{"compound": "Hf_Mo substitutional defect near the interface of amorphous HfO2 on 1L MoS2", "system": "z = 3.0 Å into the ML MoS2 from interface 2, site with 6 S nearest neighbours", "method": "TASK", "remark": "one site in one model; a broken-symmetry spin state", "effective correlation energy U (charge 0) [eV]": 0.55, "effective correlation energy U (charge -1) [eV]": 0.49}